According to r2SCAN, Ta₃Mo₃N₄ in P4mm, #99 has an E_f of -0.86 eV/atom.
According to r2SCAN, LiCuGa₂O₄(011) surface in Pc, #7 (remark: may be polar) has a surface energy of 1.11 J/m^2.